Computed values

formula	symmetry	functional	remark	enthalpy of mixing ΔH_mix from the Cm end members GaAl5N3P3 and InAl5N3P3 [meV/atom]
InGaAl10N6P6	P1	PBE+D3	doubtful: it includes the strain energy of another functional's geometry	2.094